Computed values

At the strained cells' stresses (r2SCAN+rVV10) level, GaCdCuS3 [Cm] shows a longitudinal modulus, as AMSET was given it of 114 GPa.

At the strained cells' stresses (r2SCAN) level, Al2Cu2TeS3 [C2] shows a longitudinal modulus, as AMSET was given it of 124 GPa.

At the strained cells' stresses (r2SCAN) level, RhSbTe [P2_13] shows a longitudinal modulus, as AMSET was given it of 210 GPa.

According to strained cells' stresses (r2SCAN+rVV10), Sn3Rh2S3 [R-3] has a longitudinal modulus, as AMSET was given it of 188 GPa.

At the strained cells' stresses (r2SCAN+rVV10) level, InSnTe3 [R-3] (temperature: 900, bands: hse06, carriers: electrons, doping: 19) shows a longitudinal modulus, as AMSET was given it of 43 GPa.

At the strained cells' stresses (r2SCAN) level, AlZnON [Pmc2_1] shows a longitudinal modulus, as AMSET was given it of 259 GPa.

According to strained cells' stresses (r2SCAN+rVV10), Ga2BiSe4 [P4/nnc] (temperature: 900, bands: hse06, carriers: electrons, doping: 19) has a longitudinal modulus, as AMSET was given it of 53 GPa.

At the strained cells' stresses (r2SCAN) level, defect chalcopyrite mercury thiogallate shows a longitudinal modulus, as AMSET was given it of 75 GPa.

According to strained cells' stresses (r2SCAN), ScY2N3 [P-3m1] (temperature: 300, bands: hse06, carriers: electrons, doping: 19) has a longitudinal modulus, as AMSET was given it of 358 GPa.

At the strained cells' stresses (r2SCAN+rVV10) level, zinc blende gallium arsenide shows a longitudinal modulus, as AMSET was given it of 139 GPa.

At the strained cells' stresses (r2SCAN+rVV10) level, Tl2P2S6 [Immm] (temperature: 600, carriers: holes, doping: 19) shows a longitudinal modulus, as AMSET was given it of 38 GPa.

At the strained cells' stresses (r2SCAN+rVV10) level, In2Zn3Te6 [C2] (temperature: 900, bands: hse06, carriers: holes, doping: 19) shows a longitudinal modulus, as AMSET was given it of 63 GPa.

According to strained cells' stresses (r2SCAN), GaY3S6 [R3] has a longitudinal modulus, as AMSET was given it of 108 GPa.

At the strained cells' stresses (r2SCAN+rVV10) level, TaCu2RbTe4 [Ama2] shows a longitudinal modulus, as AMSET was given it of 36 GPa.

At the strained cells' stresses (r2SCAN+rVV10) level, Sn2InNa [P2_12_12_1] (temperature: 300, carriers: holes, doping: 19) shows a longitudinal modulus, as AMSET was given it of 64 GPa.

According to strained cells' stresses (r2SCAN+rVV10), 1T-zirconium diselenide (temperature: 900, bands: hse06, carriers: electrons, doping: 19) has a longitudinal modulus, as AMSET was given it of 66 GPa.

At the strained cells' stresses (r2SCAN+rVV10) level, Zn2Hg2Te3Se [C2] shows a longitudinal modulus, as AMSET was given it of 75 GPa.

According to strained cells' stresses (r2SCAN+rVV10), WSeS (tungsten sulfoselenide) [Pnma] (temperature: 300, bands: hse06, carriers: holes, doping: 19) has a longitudinal modulus, as AMSET was given it of 106 GPa.

According to strained cells' stresses (r2SCAN), ordered ZnSe0.5S0.5 [P-4m2] has a longitudinal modulus, as AMSET was given it of 115 GPa.

At the strained cells' stresses (r2SCAN+rVV10) level, Be2CdSe3 [Cmc2_1] (temperature: 600, bands: hse06, carriers: holes, doping: 19) shows a longitudinal modulus, as AMSET was given it of 119 GPa.

At the strained cells' stresses (r2SCAN+rVV10) level, ZrRb2Te3 [P2_1/c] shows a longitudinal modulus, as AMSET was given it of 25 GPa.

According to strained cells' stresses (r2SCAN), Sn2Ni2VY [R3m] has a longitudinal modulus, as AMSET was given it of 185 GPa.

At the strained cells' stresses (r2SCAN) level, Al2AsP [R3m] shows a longitudinal modulus, as AMSET was given it of 147 GPa.

At the strained cells' stresses (r2SCAN) level, BeCu2GeS4 [I-4] (temperature: 600, bands: hse06, carriers: electrons, doping: 19) shows a longitudinal modulus, as AMSET was given it of 149 GPa.